Simulation summary

compound	space group	method	shear modulus of elasticity [GPa]	Young's modulus E [GPa]	Poisson's ratio	crystal density [g/cm3]	bulk modulus [GPa]	universal elastic anisotropy (AU)
orthorhombic CuIr2Sr2Si3	Amm2	r2SCAN meta-GGA	67.7	169	0.25	7.76	110	0.17